First-principles data

formula, space group, system, method, remark, out-of-plane strain normal to (0001) [%]
ScCdInO4 (scandium cadmium indium oxide), R3m, under biaxial strain of +1.6% in the (0001) plane, DFT-PBEsol, -, -1.342
RbScO2 (rubidium scandium oxide), P6_3/mmc, under biaxial strain of -1.5% in the (0001) plane, DFT-PBE, -, 0.513
Ge2SbGaTe5, P3m1, under biaxial strain of -4.5% in the (0001) plane, rev-vdW-DF2, -, 4.626
ordered LiTa0.5Nb0.5S3, R3, under biaxial strain of +1% in the (0001) plane, DFT-PBE, -, -0.694
ordered MoS0.25Se1.75, P3m1, under biaxial strain of -2% in the (0001) plane, r2SCAN+D3(BJ), -, 0.913
WPb2 intermetallic, P6_222, under biaxial strain of +1% in the (0001) plane, DFT-PBEsol, -, -0.816
TiMoTe4 (titanium molybdenum telluride), P-6m2, under biaxial strain of +3% in the (0001) plane, rev-vdW-DF2, -, -1.773
wurtzite MgTe, P63mc, +0.75% biaxial strain in the (0001) plane, DFT-PBE, -, -0.612
titanium monoselenide (TiSe), P6_3/mmc, under biaxial strain of +2.4% in the (0001) plane, DFT-PBEsol, -, -1.769
Sc6InN7, R-3m, +3% biaxial strain in the (0001) plane, DFT-PBEsol, -, -1.444
SnSi5Ge6, P3m1, -1.5% biaxial strain in the (0001) plane, DFT-r2SCAN, -, 0.564
Cd5ZnO6 (cadmium zinc oxide), P-3m1, under biaxial strain of +1.5% in the (0001) plane, DFT-PBEsol, -, -1.576
ordered Sn0.1Ge0.7Si0.2, R3m, under biaxial strain of +1.5% in the (0001) plane, DFT-PBE, -, -0.578
Pb3S2Se, P-3m1, under biaxial strain of -0.8% in the (0001) plane, DFT (LDA), -, 0.932
SnGeSe4, P-3m1, +2% biaxial strain in the (0001) plane, r2SCAN+D3(BJ), -, -1.851
ZnRuP2 (zinc ruthenium phosphide), R3m, under biaxial strain of +1.6% in the (0001) plane, DFT-PBEsol, -, -1.694
ordered Sn0.375Si0.125Ge0.5, R3, under biaxial strain of +1% in the (0001) plane, DFT-r2SCAN, -, -0.673
Mn9InGa2, P-62m, +2% biaxial strain in the (0001) plane, DFT-PBEsol, doubtful, -1.423
YCo3 intermetallic, R-3m, under biaxial strain of -0.8% in the (0001) plane, DFT-PBEsol, -, 0.740
Ba3SrNb2O9 (barium strontium niobium oxide), P6_3/mmc, under biaxial strain of -0.75% in the (0001) plane, DFT-r2SCAN, -, 0.672
Au2AgIn2 intermetallic, P3m1, under biaxial strain of +4.5% in the (0001) plane, PBE+D3(BJ), -, -7.721
Ba3Al3SiGe2, R32, under biaxial strain of +4.5% in the (0001) plane, DFT-PBE, -, -2.733
ordered W0.5Mo0.5SiC2, P3m1, under biaxial strain of +1% in the (0001) plane, DFT-PBEsol, -, -0.615
LaFeNi4 intermetallic, P-6m2, under biaxial strain of +0.75% in the (0001) plane, DFT-PBEsol, -, -0.560